First-principles data

crystal, symmetry, case, expt., method, remark, result
RuCrSr2O6, Cmc21, -, -, r2SCAN+U, -, largest atomic magnetic moment 2.17 μB; magnetization 0.00 T; energy advantage of parallel spin alignment over the best alternative arrangement -268 meV per magnetic atom
NiO2H, Cm, -, "NiO2H (phase not stated): formation enthalpy = -391.2 kJ/mol, or -1.014 eV/atom (298 K)", r2SCAN+rVV10, -, formation energy per atom -1.1 eV/atom
Pt6Ir2B, I4/mmm, -, -, DFT-PBE, -, V/N 15 Å³/atom
NaOCN, Pnma, -, -, DFT-PBE, -, bulk elastic modulus 24 GPa
KRuO3, R-3, kelvin: 600, -, "PBEsol+DMFT on the frontier bands at 600 K, paramagnetic", -, PM-phase bandgap E_g with the frontier bands treated in DMFT 2.5 eV; long-lived local moment along one axis from paramagnetic DMFT on the frontier bands 2.9 μB; instantaneous local magnetic moment along one axis from DMFT on the frontier bands 2.95 μB
RhRb2H5, Cmcm, -, -, hybrid DFT (HSE06), -, calculated min. direct gap 2.45 eV
cryolite-type CrNa3F6, -, -, -, r2SCAN+U, the magnetic order is undecided, magnetization M 0.3 μB/atom
Si3PO4N3, R3m, -, -, DFT (r2SCAN), -, V/N 9 Å³/atom
edgarite (Nb3FeS6), P6322, -, -, DFT-PBE, -, calculated E_gap 0.0 eV
TiHgTl2Se4, P2/m, -, -, r2SCAN+rVV10, -, V/N 25 Å³/atom
NdMg2Si2, P4/mmm, -, -, DFT-PBE, -, V/N 21 Å³/atom
NiAgCs2F6, P4/mmm, -, -, r2SCAN+U, -, largest atomic magnetic moment 1.71 μB; magnetization 0.00 T; energy advantage of parallel spin alignment over the best alternative arrangement -27 meV per magnetic atom
AgTaCl6, R-3, -, -, hybrid DFT (HSE06), -, calculated min. direct gap 3.07 eV
CsAsF6, P3m1, temperature: 300, -, "PET-MAD, anharmonic (SCPH), static frequency at 300 K, on a structure that the potential relaxed and DFT didn't", -, static frequency of the lowest-lying zone-centre optic mode at 300 K by SCPH with a machine-learning interatomic potential 21 cm⁻¹
ZrYO2N, C2/c, -, -, hybrid DFT (HSE06), -, calculated min. direct gap 3.68 eV
FeSO4F2, P4/n, -, -, r2SCAN+U, -, largest atomic magnetic moment 3.25 μB; magnetization 0.00 T; energy advantage of parallel spin alignment over the best alternative arrangement -6.1 meV per magnetic atom
ZrSc2Cl4, P21/m, -, -, hybrid DFT (HSE06), -, calculated min. direct gap 0.66 eV
ThCr2Si2-type BaCo2As2, I4/mmm, -, -, DFT (r2SCAN), -, density 6.80 g cm⁻³; atomisation energy per atom 4.08 eV/atom; DOS(E_F) 0.552 per eV per atom
V3Mg2O6, C2/m, -, -, r2SCAN+rVV10, -, largest atomic magnetic moment 1.67 μB; magnetization 0.00 T; energy advantage of parallel spin alignment over the best alternative arrangement -89 meV per magnetic atom
Ca2MnTe3, P-3m1, -, -, DFT (r2SCAN), -, largest atomic magnetic moment 4.55 μB; magnetization 0.00 T; energy advantage of parallel spin alignment over the best alternative arrangement -2 meV per magnetic atom
VKBr3, P21/c, -, -, DFT (r2SCAN), -, formation energy per atom -1.6 eV/atom
BaCo3V2O10H2, R-3m, -, -, r2SCAN+U, -, largest atomic magnetic moment 2.55 μB
Lu2YbO4, Cmcm, -, -, hybrid DFT (HSE06), -, Heyd–Scuseria–Ernzerhof (HSE06) energy gap E_g 1.00 eV
Ra2RbSbBr2, P63/mmc, -, -, r2SCAN+rVV10, -, formation energy per atom -1.8 eV/atom